First-principles data

GGA-PBEsol run on Ru2NiAl3 [P4/mmm] finished: density of states within about 0.2 eV of the Fermi level = 0.588 states/eV per atom
r2SCAN+rVV10 run on Zr3S2Se2Te2 [P3m1], on the lattice of Mo3S2Se2Te2 finished: density of states within about 0.2 eV of the Fermi level = 0.555 states/eV per atom
HSEsol run on CoPtFe6 [P-6m2] (remark: not the ground state) finished: density of states within about 0.2 eV of the Fermi level = 0.443 states/eV per atom, spin polarisation near the Fermi level = -57.05 %, largest spin moment on one atom = 3.212 μB
AM05 run on Ti3NiS6 [R-3], +0.8% biaxial strain parallel to (0001) finished: density of states within about 0.2 eV of the Fermi level = 0.357 states/eV per atom, energy relative to the unstrained cell = 1.248 meV/atom, mean in-plane stress, positive in tension = 1.415 GPa